First-principles data

We ran r2SCAN on Ru on the Sc site at the Σ5 (210)[001] symmetric tilt grain boundary of L1_2 Al3Sc (solute concentration per unit boundary area: 2.68 nm⁻²) and found that its nearest-neighbour Ru–Al spacing (minimum) is 2.46 Å and its extra boundary-normal displacement of the grains compared with the clean boundary (positive = expansion) is -0.05 Å.
We ran r2SCAN on RuAl [Pm-3m] (in shear on (001) along [100], other stresses relaxed) (remark: past the first instability in r2SCAN) and found that its shortest Ru–Al bond length at peak stress among bonds present in the unstrained crystal is 2.42 Å, its length of the longest original Ru–Al bond at the stress maximum is 2.88 Å, its shortest Ru–Ru bond length at peak stress among bonds present in the unstrained crystal is 2.91 Å, its longest Ru–Ru bond length at peak stress (bonds as defined in the unstrained crystal) is 3.16 Å, its shortest Al–Al bond length at peak stress among bonds present in the unstrained crystal is 2.91 Å and its longest Al–Al bond length at peak stress (bonds as defined in the unstrained crystal) is 3.16 Å.